Calculated properties

According to r2SCAN+rVV10, As1 P1 Ta2 (space group Pc) (remark: doubtful: it includes the strain energy of another functional's geometry) has a mixing energy relative to TaAs and TaP in the I41md structure of 19.41 meV atom⁻¹.